Relaxed structures from a DFT study of these cases:
- an N vacancy with added 2 H near the interface of pseudomorphic Al0.25Ga0.75N on GaN(0001)
- an N vacancy near the interface of pseudomorphic Al0.25Ga0.75N on GaN(0001)

They can include metastable forms and reference structures, such as a clean host or a free molecule. Learned potentials proposed many of the starting structures, and made any amorphous part.

A periodic cell (Al20Ga140H2N159, charge +2, net moment 1 μB), relaxed in r2SCAN:
321
Lattice="12.7344 0 0 0 11.0283 0 0 0 25.7721" pbc="T T T"
N 0.001 1.849 0.713
N 3.185 1.847 0.669
N 6.369 1.849 0.713
N 9.552 1.847 0.669
N 1.591 4.603 0.714
N 4.779 4.601 0.712
N 7.958 4.602 0.713
N 11.145 4.601 0.712
N 0 7.361 0.668
N 3.185 7.363 0.712
N 6.37 7.361 0.667
N 9.55 7.363 0.711
N 1.594 10.119 0.709
N 4.777 10.118 0.711
N 7.962 10.117 0.712
N 11.14 10.118 0.711
Ga 1.6 0.932 1.333
Ga 4.774 0.932 1.335
Ga 7.967 0.93 1.335
Ga 11.14 0.932 1.334
Ga 0.002 3.685 1.345
Ga 3.187 3.679 1.334
Ga 6.371 3.684 1.347
Ga 9.553 3.679 1.335
Ga 1.59 6.445 1.331
Ga 4.786 6.444 1.33
Ga 7.957 6.444 1.335
Ga 11.148 6.444 1.33
Ga 0.002 9.196 1.328
Ga 3.188 9.202 1.339
Ga 6.371 9.193 1.333
Ga 9.553 9.198 1.345
N 1.592 0.938 3.292
N 4.773 0.937 3.293
N 7.959 0.934 3.293
N 11.138 0.937 3.292
N 3.182 3.689 3.294
N 6.366 3.69 3.301
N 9.548 3.688 3.293
N 12.732 3.692 3.301
N 4.78 6.446 3.286
N 7.955 6.446 3.292
N 11.138 6.446 3.286
N 1.588 6.452 3.291
N 3.184 9.212 3.29
N 6.366 9.201 3.29
N 9.548 9.204 3.297
N 12.731 9.209 3.284
Ga 3.182 1.853 3.932
Ga 6.366 1.852 3.931
Ga 9.546 1.853 3.934
Ga 12.73 1.852 3.928
Ga 1.59 4.611 3.922
Ga 4.773 4.61 3.927
Ga 7.956 4.609 3.932
Ga 11.136 4.61 3.927
Ga 3.19 7.372 3.908
Ga 6.366 7.366 3.931
Ga 9.546 7.365 3.927
Ga 12.722 7.373 3.912
Ga 1.588 10.126 3.922
Ga 4.776 10.127 3.925
Ga 7.955 10.124 3.929
Ga 11.137 10.127 3.925
N 3.182 1.86 5.891
N 6.368 1.858 5.887
N 9.547 1.858 5.888
N 12.733 1.859 5.888
N 1.59 4.624 5.887
N 4.773 4.612 5.888
N 7.957 4.611 5.89
N 11.14 4.612 5.887
N 3.2 7.385 5.858
N 6.367 7.368 5.884
N 9.547 7.368 5.883
N 12.714 7.386 5.86
N 1.59 10.132 5.877
N 4.78 10.133 5.879
N 7.957 10.127 5.883
N 11.135 10.133 5.879
Ga 1.591 6.494 6.447
Ga 1.591 0.937 6.521
Ga 4.78 0.938 6.521
Ga 7.958 0.934 6.524
Ga 11.138 0.938 6.521
Ga 3.184 3.696 6.511
Ga 6.367 3.693 6.528
Ga 9.549 3.693 6.528
Ga 12.731 3.695 6.509
Ga 7.958 6.449 6.523
Ga 4.777 6.452 6.516
Ga 11.139 6.452 6.516
Ga 3.188 9.219 6.509
Ga 6.368 9.206 6.52
Ga 9.548 9.206 6.52
Ga 12.729 9.22 6.509
N 1.589 6.543 8.38
N 1.59 0.939 8.476
N 4.774 0.944 8.474
N 7.957 0.932 8.479
N 11.141 0.944 8.474
N 0.016 3.705 8.498
N 3.16 3.707 8.498
N 6.356 3.694 8.489
N 9.556 3.694 8.487
N 4.77 6.444 8.474
N 7.957 6.445 8.476
N 11.142 6.445 8.474
N 3.188 9.228 8.464
N 6.366 9.201 8.473
N 9.548 9.202 8.475
N 12.726 9.229 8.462
Ga 1.587 4.717 8.938
Ga 0.001 1.846 9.115
Ga 3.179 1.847 9.114
Ga 6.367 1.85 9.119
Ga 9.546 1.851 9.116
Ga 4.763 4.612 9.123
Ga 7.957 4.61 9.116
Ga 11.146 4.612 9.122
Ga 3.193 7.395 9.083
Ga 6.366 7.363 9.112
Ga 9.546 7.362 9.114
Ga 12.718 7.397 9.081
Ga 1.589 10.127 9.108
Ga 4.782 10.131 9.108
Ga 7.955 10.12 9.116
Ga 11.133 10.131 9.108
H 1.577 5.298 10.554
N 3.21 7.39 11.044
N 12.702 7.396 11.038
N 3.206 1.77 11.063
N 6.369 1.837 11.074
N 9.547 1.84 11.068
N 12.714 1.769 11.068
N 4.711 4.58 11.087
N 7.96 4.593 11.072
N 11.199 4.581 11.085
N 6.362 7.333 11.064
N 9.552 7.331 11.069
N 1.589 10.102 11.064
N 4.797 10.1 11.062
N 7.955 10.104 11.07
N 11.123 10.102 11.062
H 1.6 3.781 11.63
Ga 1.594 0.894 11.723
Ga 4.807 0.884 11.723
Ga 7.96 0.914 11.718
Ga 11.107 0.886 11.722
Ga 6.368 3.671 11.71
Ga 9.548 3.669 11.721
Ga 4.769 6.431 11.72
Ga 7.956 6.428 11.719
Ga 11.148 6.432 11.719
Ga 1.587 6.604 11.667
Ga 3.2 9.22 11.702
Ga 6.374 9.171 11.714
Ga 9.542 9.174 11.703
Ga 12.716 9.219 11.713
Ga 3.268 3.522 11.818
Ga 12.649 3.526 11.806
N 6.367 3.667 13.649
N 1.56 6.413 13.6
N 3.183 9.177 13.643
N 9.549 9.178 13.645
N 1.624 0.925 13.678
N 4.748 0.919 13.677
N 7.99 0.928 13.672
N 11.108 0.92 13.676
N 3.21 3.611 13.732
N 9.55 3.632 13.672
N 12.71 3.649 13.707
N 4.806 6.439 13.67
N 7.928 6.44 13.672
N 11.172 6.438 13.669
N 0.001 9.142 13.665
N 6.369 9.142 13.669
Al 3.19 1.8 14.316
Ga 6.37 1.827 14.301
Al 9.549 1.827 14.287
Ga 12.73 1.797 14.329
Ga 1.593 4.567 14.293
Ga 4.796 4.592 14.32
Ga 7.959 4.586 14.298
Ga 11.123 4.593 14.319
Ga 3.188 7.337 14.283
Al 6.37 7.343 14.282
Ga 9.547 7.345 14.296
Al 12.73 7.336 14.267
Ga 1.592 10.092 14.298
Ga 4.781 10.09 14.3
Ga 7.959 10.099 14.294
Ga 11.137 10.091 14.299
N 3.185 1.819 16.193
N 9.553 1.829 16.175
N 1.562 4.568 16.239
N 7.929 4.567 16.248
N 0.008 7.337 16.156
N 6.368 7.342 16.171
N 3.179 7.373 16.232
N 9.553 7.378 16.246
N 1.623 10.078 16.246
N 4.746 10.078 16.249
N 7.991 10.082 16.246
N 11.113 10.078 16.248
N 0.002 1.856 16.266
N 6.368 1.865 16.25
N 4.811 4.57 16.261
N 11.17 4.57 16.26
Al 3.184 9.177 16.848
Ga 1.599 0.904 16.871
Ga 4.776 0.908 16.865
Ga 7.967 0.913 16.857
Ga 11.133 0.908 16.864
Al 0 3.666 16.853
Ga 3.186 3.658 16.859
Al 6.372 3.666 16.859
Ga 9.549 3.658 16.863
Ga 1.587 6.425 16.857
Ga 4.783 6.431 16.858
Ga 7.954 6.427 16.856
Ga 11.151 6.431 16.857
Ga 0.002 9.168 16.852
Ga 6.371 9.172 16.856
Al 9.55 9.18 16.852
N 0.003 3.669 18.741
N 6.37 3.669 18.746
N 3.185 9.181 18.738
N 9.552 9.183 18.74
N 1.626 0.928 18.819
N 4.746 0.929 18.815
N 7.994 0.931 18.811
N 11.11 0.93 18.815
N 3.184 3.631 18.811
N 9.552 3.631 18.814
N 1.56 6.445 18.807
N 4.808 6.448 18.81
N 7.928 6.445 18.809
N 11.178 6.448 18.809
N 0.002 9.143 18.806
N 6.369 9.145 18.81
Ga 0.001 1.838 19.417
Al 3.186 1.831 19.416
Ga 6.37 1.837 19.418
Al 9.552 1.831 19.417
Ga 1.588 4.585 19.416
Ga 4.783 4.586 19.415
Ga 7.955 4.586 19.418
Ga 11.15 4.586 19.414
Al 0.002 7.345 19.414
Al 6.369 7.346 19.413
Ga 3.185 7.352 19.416
Ga 9.552 7.353 19.414
Ga 1.599 10.095 19.416
Ga 4.771 10.097 19.415
Ga 7.966 10.1 19.415
Ga 11.139 10.097 19.415
N 3.186 1.836 21.304
N 9.553 1.836 21.305
N 0.003 7.35 21.303
N 6.369 7.35 21.302
N 0.002 1.874 21.374
N 6.37 1.873 21.375
N 1.561 4.574 21.373
N 4.81 4.574 21.372
N 7.929 4.574 21.374
N 11.178 4.574 21.372
N 3.185 7.387 21.373
N 9.553 7.388 21.372
N 1.627 10.087 21.373
N 4.744 10.087 21.372
N 7.994 10.088 21.372
N 11.113 10.087 21.372
Ga 1.601 0.921 21.971
Ga 4.772 0.92 21.973
Ga 7.968 0.92 21.974
Ga 11.139 0.92 21.973
Al 0.002 3.674 21.974
Ga 3.186 3.667 21.973
Al 6.37 3.674 21.974
Ga 9.553 3.667 21.973
Ga 1.588 6.435 21.974
Ga 4.784 6.435 21.972
Ga 7.955 6.435 21.973
Ga 11.151 6.435 21.972
Ga 0.002 9.18 21.973
Al 3.186 9.188 21.974
Ga 6.37 9.181 21.972
Al 9.553 9.188 21.973
N 1.627 0.943 23.931
N 4.742 0.942 23.932
N 7.994 0.942 23.933
N 11.108 0.942 23.932
N 3.184 3.639 23.932
N 9.551 3.639 23.932
N 0.001 3.679 23.869
N 6.368 3.679 23.869
N 1.558 6.456 23.933
N 4.811 6.456 23.932
N 7.925 6.456 23.931
N 11.177 6.456 23.931
N 0 9.153 23.932
N 3.185 9.193 23.869
N 6.368 9.153 23.931
N 9.551 9.193 23.868
Ga 0 1.845 24.528
Al 3.184 1.841 24.538
Ga 6.367 1.845 24.529
Al 9.551 1.841 24.538
Ga 1.589 4.596 24.528
Ga 4.779 4.596 24.527
Ga 7.956 4.596 24.528
Ga 11.146 4.596 24.527
Al 0 7.355 24.537
Ga 3.184 7.359 24.527
Al 6.368 7.356 24.537
Ga 9.55 7.359 24.527
Ga 1.596 10.111 24.526
Ga 4.774 10.111 24.527
Ga 7.963 10.11 24.528
Ga 11.139 10.111 24.527

A periodic cell (Al20Ga140H2N159, charge +1), relaxed in r2SCAN:
321
Lattice="12.7344 0 0 0 11.0283 0 0 0 25.7721" pbc="T T T"
N 3.179 1.84 0.669
N 6.36 1.841 0.714
N 9.543 1.838 0.663
N 12.729 1.84 0.712
N 1.585 4.596 0.715
N 4.77 4.596 0.715
N 7.948 4.596 0.711
N 11.137 4.595 0.712
N 3.178 7.355 0.716
N 6.359 7.354 0.669
N 9.543 7.356 0.71
N 12.73 7.354 0.667
N 1.589 10.108 0.713
N 4.767 10.11 0.715
N 7.953 10.11 0.712
N 11.135 10.108 0.71
Ga 1.593 0.922 1.33
Ga 4.763 0.923 1.336
Ga 7.955 0.923 1.332
Ga 11.128 0.922 1.326
Ga 3.177 3.671 1.335
Ga 6.358 3.677 1.346
Ga 9.54 3.67 1.325
Ga 12.728 3.677 1.342
Ga 1.581 6.438 1.334
Ga 4.774 6.437 1.336
Ga 7.945 6.438 1.331
Ga 11.14 6.44 1.327
Ga 3.178 9.191 1.347
Ga 6.359 9.186 1.335
Ga 9.542 9.192 1.341
Ga 12.728 9.187 1.332
N 1.587 0.921 3.288
N 4.759 0.922 3.296
N 7.944 0.922 3.29
N 11.123 0.92 3.281
N 3.17 3.677 3.296
N 6.349 3.677 3.3
N 9.53 3.674 3.281
N 12.72 3.677 3.298
N 1.577 6.437 3.296
N 4.763 6.436 3.297
N 7.94 6.437 3.288
N 11.13 6.442 3.284
N 3.173 9.191 3.303
N 6.352 9.191 3.295
N 9.534 9.194 3.293
N 12.723 9.193 3.292
Ga 3.171 1.841 3.93
Ga 6.352 1.838 3.926
Ga 9.534 1.84 3.918
Ga 12.721 1.828 3.904
Ga 1.579 4.598 3.918
Ga 4.76 4.598 3.927
Ga 7.942 4.598 3.918
Ga 11.117 4.6 3.898
Ga 3.172 7.354 3.926
Ga 6.353 7.356 3.929
Ga 9.532 7.356 3.914
Ga 12.719 7.357 3.92
Ga 1.582 10.113 3.922
Ga 4.763 10.114 3.93
Ga 7.943 10.113 3.922
Ga 11.126 10.112 3.914
N 3.167 1.848 5.894
N 6.346 1.839 5.886
N 9.529 1.84 5.875
N 12.715 1.819 5.859
N 1.565 4.597 5.89
N 4.752 4.599 5.892
N 7.932 4.6 5.875
N 11.102 4.602 5.85
N 3.166 7.354 5.891
N 6.346 7.359 5.888
N 9.525 7.358 5.871
N 12.714 7.36 5.885
N 1.582 10.115 5.883
N 4.755 10.116 5.892
N 7.939 10.114 5.881
N 11.119 10.111 5.872
Ga 12.68 3.659 6.441
Ga 1.577 0.923 6.514
Ga 4.756 0.925 6.527
Ga 7.938 0.922 6.513
Ga 11.117 0.918 6.5
Ga 3.165 3.683 6.513
Ga 6.348 3.676 6.514
Ga 9.52 3.678 6.499
Ga 1.571 6.444 6.497
Ga 4.76 6.437 6.522
Ga 7.938 6.436 6.507
Ga 11.111 6.434 6.485
Ga 3.168 9.193 6.525
Ga 6.348 9.199 6.517
Ga 9.529 9.193 6.507
Ga 12.716 9.209 6.495
N 12.641 3.639 8.382
N 11.109 6.433 8.444
N 1.581 0.931 8.479
N 4.745 0.935 8.491
N 7.937 0.923 8.471
N 11.112 0.918 8.459
N 3.138 3.707 8.508
N 6.343 3.676 8.472
N 9.512 3.677 8.457
N 1.557 6.437 8.493
N 4.761 6.438 8.482
N 7.939 6.437 8.466
N 3.164 9.182 8.491
N 6.346 9.206 8.476
N 9.531 9.193 8.469
N 12.717 9.218 8.452
Ga 1.477 4.572 8.932
Ga 12.683 7.38 9.024
Ga 6.351 1.841 9.115
Ga 9.527 1.843 9.097
Ga 12.704 1.823 9.078
Ga 3.161 1.863 9.131
Ga 4.77 4.606 9.123
Ga 7.935 4.601 9.103
Ga 11.094 4.598 9.071
Ga 3.172 7.343 9.127
Ga 6.359 7.368 9.096
Ga 9.526 7.357 9.097
Ga 1.579 10.119 9.11
Ga 4.756 10.119 9.12
Ga 7.942 10.118 9.107
Ga 11.117 10.119 9.095
H 0.951 4.414 10.567
N 12.725 1.824 11.046
N 11.097 4.613 11.039
N 12.585 7.461 10.979
N 6.372 1.835 11.073
N 9.544 1.85 11.055
N 3.171 1.932 11.093
N 4.894 4.609 11.069
N 7.983 4.614 11.061
N 3.24 7.352 11.085
N 6.419 7.395 11.051
N 9.552 7.366 11.056
N 1.596 10.133 11.072
N 4.763 10.134 11.079
N 7.959 10.123 11.065
N 11.125 10.134 11.055
H 0.74 7.074 11.272
Ga 4.771 0.946 11.723
Ga 7.963 0.921 11.712
Ga 11.117 0.924 11.705
Ga 1.606 0.951 11.721
Ga 12.612 3.629 11.661
Ga 6.43 3.665 11.711
Ga 9.532 3.675 11.709
Ga 4.905 6.45 11.706
Ga 7.98 6.446 11.709
Ga 11.101 6.431 11.713
Ga 3.18 9.192 11.718
Ga 6.37 9.221 11.713
Ga 9.544 9.2 11.695
Ga 12.717 9.273 11.716
Ga 3.306 3.746 11.819
Ga 2.266 5.931 11.967
N 0.049 3.687 13.587
N 9.569 9.192 13.641
N 1.647 0.938 13.675
N 4.77 0.931 13.678
N 8.011 0.938 13.67
N 11.132 0.941 13.662
N 9.583 3.642 13.665
N 6.409 3.674 13.657
N 1.615 6.434 13.716
N 4.838 6.448 13.674
N 7.956 6.452 13.668
N 11.203 6.452 13.654
N 0.019 9.155 13.658
N 3.202 9.192 13.659
N 6.387 9.155 13.67
N 3.259 3.603 13.779
Ga 0.024 1.835 14.283
Al 3.219 1.809 14.319
Ga 6.391 1.837 14.302
Al 9.57 1.839 14.279
Ga 1.635 4.555 14.344
Ga 4.837 4.594 14.337
Ga 7.993 4.598 14.3
Ga 11.174 4.599 14.282
Al 0.035 7.349 14.259
Ga 3.235 7.377 14.338
Al 6.4 7.357 14.286
Ga 9.575 7.358 14.292
Ga 1.609 10.109 14.299
Ga 4.801 10.109 14.3
Ga 7.979 10.112 14.293
Ga 11.157 10.11 14.292
N 3.204 1.819 16.202
N 9.571 1.837 16.168
N 0.019 1.877 16.233
N 7.955 4.577 16.249
N 11.204 4.573 16.23
N 0.026 7.348 16.154
N 6.392 7.351 16.174
N 9.576 7.386 16.241
N 1.639 10.088 16.247
N 8.01 10.09 16.244
N 11.132 10.09 16.24
N 6.387 1.872 16.253
N 1.581 4.563 16.273
N 4.839 4.581 16.277
N 3.212 7.388 16.271
N 4.766 10.087 16.251
Ga 11.175 6.435 16.848
Al 9.57 9.189 16.849
Ga 1.611 0.917 16.865
Ga 4.795 0.914 16.872
Ga 7.986 0.921 16.857
Ga 11.155 0.922 16.852
Al 0.017 3.669 16.864
Ga 3.214 3.656 16.869
Al 6.397 3.672 16.865
Ga 9.576 3.667 16.853
Ga 1.605 6.434 16.86
Ga 4.813 6.438 16.878
Ga 7.978 6.436 16.859
Ga 0.017 9.177 16.853
Al 3.203 9.195 16.863
Ga 6.389 9.182 16.86
N 0.012 3.672 18.745
N 6.387 3.673 18.749
N 3.197 9.191 18.747
N 9.566 9.188 18.736
N 1.634 0.935 18.814
N 4.76 0.934 18.82
N 8.008 0.936 18.808
N 11.125 0.936 18.803
N 3.201 3.635 18.818
N 9.569 3.637 18.805
N 1.573 6.45 18.809
N 11.192 6.449 18.801
N 4.826 6.452 18.823
N 7.942 6.451 18.809
N 0.013 9.148 18.805
N 6.383 9.15 18.811
Ga 0.011 1.841 19.423
Al 3.197 1.834 19.42
Ga 6.384 1.842 19.424
Al 9.566 1.837 19.413
Ga 1.601 4.589 19.42
Ga 4.799 4.589 19.424
Ga 7.971 4.591 19.42
Ga 11.162 4.591 19.419
Al 0.014 7.35 19.415
Ga 3.197 7.358 19.422
Al 6.385 7.352 19.422
Ga 9.568 7.358 19.415
Ga 1.608 10.103 19.421
Ga 4.785 10.103 19.425
Ga 7.98 10.104 19.417
Ga 11.15 10.104 19.414
N 3.191 1.836 21.305
N 9.56 1.838 21.299
N 0.008 7.351 21.3
N 6.377 7.352 21.306
N 0.007 1.875 21.375
N 6.376 1.875 21.375
N 1.567 4.575 21.373
N 4.817 4.575 21.376
N 7.936 4.575 21.373
N 11.183 4.576 21.372
N 3.191 7.389 21.375
N 9.56 7.389 21.369
N 1.631 10.089 21.373
N 4.751 10.088 21.376
N 8 10.089 21.371
N 11.118 10.089 21.368
Ga 1.605 0.921 21.979
Ga 4.776 0.921 21.979
Ga 7.974 0.922 21.977
Ga 11.143 0.921 21.977
Al 0.007 3.676 21.978
Ga 3.191 3.667 21.979
Al 6.375 3.675 21.979
Ga 9.559 3.667 21.977
Ga 1.592 6.436 21.978
Ga 4.79 6.437 21.979
Ga 7.961 6.436 21.977
Ga 11.157 6.437 21.977
Ga 0.006 9.181 21.976
Al 3.19 9.189 21.98
Ga 6.375 9.182 21.98
Al 9.558 9.19 21.975
N 1.628 0.939 23.933
N 4.741 0.939 23.933
N 7.994 0.939 23.93
N 11.108 0.939 23.93
N 3.184 3.636 23.933
N 9.551 3.636 23.931
N 0.001 3.676 23.869
N 6.367 3.676 23.869
N 1.558 6.453 23.932
N 4.811 6.453 23.933
N 7.925 6.454 23.931
N 11.178 6.454 23.931
N 0.001 9.15 23.93
N 3.185 9.19 23.87
N 6.368 9.15 23.933
N 9.551 9.19 23.866
Ga 0 1.842 24.531
Al 3.184 1.839 24.542
Ga 6.367 1.842 24.533
Al 9.55 1.838 24.538
Ga 1.589 4.593 24.533
Ga 4.779 4.593 24.534
Ga 7.954 4.593 24.531
Ga 11.146 4.593 24.531
Al 0.001 7.353 24.541
Ga 3.184 7.356 24.534
Al 6.367 7.353 24.542
Ga 9.55 7.357 24.53
Ga 1.596 10.106 24.532
Ga 4.772 10.107 24.534
Ga 7.963 10.107 24.532
Ga 11.139 10.106 24.53

A periodic cell (Al20Ga140H2N159, charge -1), relaxed in r2SCAN:
321
Lattice="12.7344 0 0 0 11.0283 0 0 0 25.7721" pbc="T T T"
N -0.001 1.832 0.707
N 3.183 1.831 0.662
N 6.366 1.832 0.708
N 9.55 1.83 0.662
N 1.589 4.587 0.708
N 4.776 4.588 0.709
N 7.956 4.588 0.708
N 11.143 4.588 0.709
N 0 7.345 0.663
N 3.182 7.346 0.709
N 6.365 7.345 0.665
N 9.55 7.347 0.71
N 1.593 10.098 0.71
N 4.771 10.099 0.71
N 7.96 10.101 0.709
N 11.141 10.099 0.71
Ga 1.596 0.912 1.334
Ga 4.769 0.913 1.336
Ga 7.963 0.914 1.336
Ga 11.136 0.913 1.335
Ga -0.001 3.668 1.348
Ga 3.182 3.663 1.337
Ga 6.365 3.669 1.348
Ga 9.55 3.663 1.335
Ga 1.585 6.428 1.34
Ga 4.777 6.43 1.341
Ga 7.952 6.429 1.338
Ga 11.149 6.43 1.34
Ga 0 9.174 1.342
Ga 6.366 9.176 1.339
Ga 3.182 9.179 1.354
Ga 9.55 9.182 1.35
N 1.592 0.904 3.284
N 4.772 0.904 3.287
N 7.959 0.907 3.288
N 11.137 0.904 3.286
N 3.182 3.661 3.288
N 6.365 3.664 3.294
N 9.548 3.662 3.285
N 12.732 3.663 3.294
N 1.588 6.42 3.291
N 4.771 6.425 3.294
N 7.955 6.424 3.29
N 11.146 6.426 3.292
N -0.001 9.17 3.296
N 3.181 9.171 3.304
N 6.365 9.175 3.292
N 9.549 9.178 3.298
Ga 3.181 1.823 3.931
Ga 6.364 1.824 3.93
Ga 9.549 1.825 3.932
Ga 12.733 1.821 3.925
Ga 1.591 4.583 3.935
Ga 4.772 4.584 3.932
Ga 7.957 4.584 3.929
Ga 11.139 4.585 3.929
Ga 6.364 7.339 3.94
Ga 9.55 7.339 3.935
Ga 1.589 10.095 3.936
Ga 4.773 10.094 3.936
Ga 7.956 10.097 3.934
Ga 11.143 10.094 3.934
Ga 0.006 7.334 3.954
Ga 3.174 7.333 3.952
N 3.182 1.815 5.874
N 6.364 1.82 5.879
N 9.548 1.821 5.879
N 12.732 1.811 5.869
N 1.589 4.57 5.878
N 4.775 4.583 5.878
N 7.956 4.583 5.877
N 11.134 4.585 5.873
N 0.013 7.324 5.908
N 3.165 7.323 5.908
N 6.363 7.337 5.889
N 9.55 7.337 5.886
N 1.59 10.091 5.885
N 4.771 10.088 5.886
N 7.956 10.093 5.885
N 11.143 10.087 5.884
Ga 1.589 0.903 6.524
Ga 4.772 0.901 6.524
Ga 7.956 0.904 6.524
Ga 11.141 0.9 6.522
Ga 3.181 3.656 6.521
Ga 6.364 3.661 6.519
Ga 9.547 3.662 6.517
Ga 12.727 3.653 6.512
Ga 4.769 6.417 6.536
Ga 7.957 6.418 6.529
Ga 11.143 6.418 6.534
Ga 0.002 9.169 6.535
Ga 3.176 9.168 6.536
Ga 6.364 9.175 6.53
Ga 9.549 9.174 6.53
Ga 1.588 6.376 6.595
N 3.21 3.637 8.445
N 12.69 3.629 8.432
N 1.59 0.905 8.472
N 4.781 0.894 8.472
N 7.956 0.902 8.474
N 11.13 0.892 8.469
N 6.374 3.659 8.465
N 9.535 3.66 8.461
N 4.768 6.424 8.484
N 7.957 6.422 8.479
N 11.144 6.425 8.481
N 0.004 9.172 8.481
N 3.175 9.169 8.486
N 6.366 9.175 8.48
N 9.547 9.174 8.482
N 1.587 6.331 8.568
Ga 3.192 1.821 9.111
Ga 6.366 1.825 9.113
Ga 9.548 1.827 9.109
Ga 12.72 1.816 9.109
Ga 4.776 4.577 9.104
Ga 7.957 4.583 9.115
Ga 11.131 4.577 9.099
Ga 0.015 7.328 9.143
Ga 3.161 7.322 9.145
Ga 6.361 7.337 9.123
Ga 9.553 7.336 9.126
Ga 1.589 10.102 9.126
Ga 4.773 10.092 9.12
Ga 7.956 10.096 9.12
Ga 11.142 10.092 9.12
Ga 1.576 4.405 9.298
N 4.84 4.597 11.045
N 11.081 4.599 11.04
N 3.207 1.837 11.064
N 6.38 1.838 11.068
N 9.537 1.843 11.061
N 12.711 1.826 11.063
N 7.964 4.602 11.068
N 3.195 7.434 11.086
N 6.363 7.354 11.074
N 9.555 7.351 11.079
N 12.716 7.455 11.078
N 1.591 10.149 11.081
N 4.798 10.133 11.074
N 7.956 10.108 11.075
N 11.12 10.138 11.073
Ga 0.04 3.732 11.581
Ga 3.174 3.724 11.633
Ga 4.788 0.937 11.714
Ga 7.962 0.917 11.709
Ga 11.127 0.941 11.712
Ga 1.593 0.962 11.703
Ga 6.385 3.679 11.694
Ga 9.542 3.679 11.702
H 2.527 5.212 11.736
H 0.641 5.256 11.702
Ga 4.752 6.431 11.704
Ga 7.958 6.436 11.706
Ga 11.174 6.434 11.7
Ga 3.195 9.248 11.707
Ga 6.367 9.187 11.712
Ga 9.551 9.189 11.701
Ga 12.719 9.256 11.719
Ga 1.585 6.592 11.858
N 0.022 3.68 13.606
N 6.374 3.688 13.648
N 7.993 0.946 13.673
N 1.627 0.952 13.67
N 4.754 0.953 13.677
N 11.108 0.956 13.675
N 3.184 3.638 13.66
N 9.555 3.653 13.669
N 4.805 6.464 13.674
N 7.931 6.461 13.671
N 11.186 6.468 13.672
N 3.193 9.225 13.661
N 6.369 9.164 13.677
N 9.553 9.2 13.653
N 12.727 9.192 13.686
N 1.567 6.549 13.812
Ga 0.008 1.865 14.266
Al 3.185 1.855 14.265
Ga 6.372 1.854 14.285
Al 9.552 1.855 14.272
Ga 1.599 4.63 14.254
Ga 4.765 4.601 14.267
Ga 7.965 4.606 14.282
Ga 11.169 4.601 14.254
Ga 3.211 7.396 14.326
Al 6.369 7.358 14.27
Ga 9.557 7.358 14.28
Al 12.718 7.398 14.316
Ga 1.594 10.132 14.291
Ga 4.785 10.132 14.292
Ga 7.961 10.118 14.286
Ga 11.137 10.135 14.291
N 3.187 1.848 16.169
N 0.002 1.888 16.238
N 6.372 1.886 16.247
N 9.55 1.851 16.17
N 1.563 4.593 16.236
N 4.809 4.589 16.239
N 7.931 4.589 16.244
N 11.179 4.589 16.23
N 6.37 7.363 16.169
N 9.55 7.399 16.244
N 12.718 7.38 16.206
N 7.991 10.102 16.247
N 3.202 7.412 16.28
N 1.625 10.106 16.255
N 4.75 10.107 16.253
N 11.108 10.11 16.252
Ga 1.599 0.939 16.843
Ga 4.772 0.938 16.846
Ga 7.967 0.934 16.845
Ga 11.139 0.941 16.842
Al 0.006 3.691 16.831
Ga 3.182 3.684 16.834
Al 6.368 3.689 16.837
Ga 9.557 3.683 16.837
Ga 7.955 6.448 16.843
Ga 11.143 6.443 16.849
Ga 1.587 6.453 16.833
Ga 6.369 9.193 16.846
Al 9.552 9.201 16.843
Ga 4.789 6.444 16.852
Al 3.188 9.211 16.856
Ga 12.732 9.208 16.859
N 0.001 3.686 18.73
N 6.369 3.685 18.734
N 3.185 9.205 18.748
N 9.552 9.198 18.738
N 1.625 0.95 18.806
N 4.744 0.948 18.807
N 7.994 0.946 18.806
N 11.111 0.949 18.805
N 3.185 3.647 18.801
N 9.553 3.646 18.801
N 1.56 6.462 18.803
N 4.813 6.458 18.812
N 7.927 6.46 18.805
N 11.173 6.458 18.81
N 0 9.166 18.817
N 6.368 9.159 18.808
Al 3.185 1.849 19.404
Al 9.552 1.847 19.404
Ga 0.001 1.856 19.404
Ga 6.369 1.853 19.406
Ga 1.588 4.602 19.4
Ga 4.782 4.598 19.406
Ga 7.955 4.599 19.404
Ga 11.15 4.598 19.406
Al 0.001 7.36 19.403
Ga 3.184 7.367 19.404
Al 6.369 7.359 19.409
Ga 9.551 7.365 19.408
Ga 1.598 10.119 19.412
Ga 4.773 10.116 19.41
Ga 7.966 10.113 19.407
Ga 11.136 10.117 19.409
N 3.184 1.842 21.296
N 9.551 1.842 21.295
N 0 7.356 21.296
N 6.369 7.356 21.299
N 0.001 1.88 21.366
N 6.368 1.88 21.366
N 1.559 4.579 21.364
N 4.809 4.579 21.367
N 7.927 4.579 21.365
N 11.176 4.579 21.366
N 3.184 7.394 21.366
N 9.551 7.394 21.368
N 1.625 10.095 21.371
N 4.744 10.094 21.37
N 7.992 10.094 21.368
N 11.108 10.095 21.369
Ga 1.599 0.927 21.97
Ga 4.769 0.927 21.97
Ga 7.966 0.926 21.969
Ga 11.137 0.927 21.969
Al 0.001 3.679 21.969
Ga 3.183 3.672 21.968
Al 6.368 3.679 21.97
Ga 9.551 3.672 21.969
Ga 1.586 6.44 21.967
Ga 4.782 6.44 21.968
Ga 7.953 6.439 21.97
Ga 11.15 6.44 21.968
Ga 0 9.186 21.969
Al 3.184 9.193 21.971
Ga 6.368 9.186 21.971
Al 9.551 9.193 21.972
N 1.626 0.937 23.927
N 4.74 0.937 23.926
N 7.993 0.937 23.925
N 11.107 0.937 23.926
N 3.183 3.634 23.925
N 9.55 3.634 23.926
N 0 3.675 23.862
N 6.367 3.675 23.863
N 1.557 6.451 23.925
N 4.81 6.452 23.926
N 7.924 6.451 23.927
N 11.177 6.452 23.925
N 0 9.147 23.926
N 6.367 9.148 23.928
N 3.183 9.188 23.863
N 9.55 9.188 23.864
Ga 0 1.841 24.529
Al 3.183 1.836 24.538
Ga 6.367 1.84 24.529
Al 9.55 1.835 24.538
Ga 1.588 4.591 24.53
Ga 4.779 4.591 24.53
Ga 7.955 4.591 24.53
Ga 11.146 4.591 24.53
Al 0 7.349 24.539
Al 6.366 7.349 24.54
Ga 3.183 7.354 24.53
Ga 9.551 7.354 24.531
Ga 1.595 10.103 24.531
Ga 4.771 10.104 24.531
Ga 7.962 10.104 24.531
Ga 11.139 10.104 24.531
